DFT results

According to HSE06 hybrid DFT, trigonal ordered Ga0.5Al0.5P0.25As0.75 [No. 156] (uniaxially strained by +2% along [0001]) has an average lateral strain of -0.331 %.

At the r2SCAN meta-GGA level, trigonal intermetallic Ru2AgCu5 [No. 156] (uniaxially strained by -3% along [0001]) shows an average lateral strain of 0.790 %.

At the r2SCAN meta-GGA level, rhombohedral intermetallic V3Cr4 [No. 148] (uniaxially strained by +0.5% along [0001]) shows an average lateral strain of -0.209 %.

At the r2SCAN meta-GGA level, tetragonal intermetallic MgTaCo4Ga2 [No. 123] (uniaxially strained by +1.5% along [110]) shows an average lateral strain of -0.539 %.

According to r2SCAN meta-GGA, tetragonal intermetallic BaZnPb2 [No. 139] (uniaxially strained by +1.5% along [110]) has an average lateral strain of -0.460 %.

At the DFT (PBEsol) level, rhombohedral intermetallic MnFe3 [No. 166] (uniaxially strained by -1.2% along [0001]) shows an average lateral strain of 0.300 %.

At the r2SCAN meta-GGA level, UCoGa5 [P4/mmm] (+1% uniaxial strain along [001]) shows an average lateral strain of -0.271 %.

According to r2SCAN meta-GGA, Mo5Ni4 [I4/mmm] (+1% uniaxial strain along [110]) has an average lateral strain of -0.404 %.

At the r2SCAN meta-GGA level, tetragonal barium lanthanum magnesium sulfide (BaLa2MgS5) [No. 140] (uniaxially strained by +1% along [110]) shows an average lateral strain of -0.235 %.

According to r²SCAN+rVV10, α-PbO (uniaxially strained by -2% along [110]) has an average lateral strain of 0.826 %.

At the HSE06 hybrid DFT level, rhombohedral magnesium aluminum oxide (MgAl10O16) [No. 160] (uniaxially strained by -0.8% along [1-100]) shows an average lateral strain of 0.207 %.

At the HSE06 hybrid DFT level, chalcopyrite AlAgSe2 (uniaxially strained by -0.8% along [110]) shows an average lateral strain of 0.288 %.

At the HSE06 hybrid DFT level, stannite-type InMn2CuSe4 (uniaxially strained by -0.5% along [110]) shows an average lateral strain of 0.149 %.

At the r2SCAN meta-GGA level, rhombohedral intermetallic YCo2NiGa4 [No. 166] (uniaxially strained by -1% along [0001]) shows an average lateral strain of 0.193 %.

According to DFT (PBEsol), tetragonal Al2CoIr2FeZr2 [No. 115] (uniaxially strained by +0.5% along [001]) has an average lateral strain of -0.180 %.

At the DFT (PBEsol) level, Mn3Ge [P63/mmc] (+0.8% uniaxial strain along [1-100]) shows an average lateral strain of -0.259 %.